Simulation summary

Calculations on Si: the Si(001) surface with 1 C, 2 Ge and 1 H added, structure 34aa2a with PBEsol yield an energy from the start of -0.68 eV.